crystal, space group, case, method, result
Li3PSSe3, Cm, -, PBEsol, formation enthalpy -0.80 eV atom⁻¹
CdGeSe2, "P4/mmm, no. 123", -, PBEsol, bulk elastic modulus 69 GPa
NiBaPF, "P4/nmm, no. 129", -1.6% biaxial strain parallel to (001), PBEsol, calculated E_gap 0.00 eV
ordered AlP0.5Sb0.5, "P-4m2, no. 115", +1% biaxial strain parallel to (110), optPBE-vdW, mean atomic volume 25.6 Å^3/atom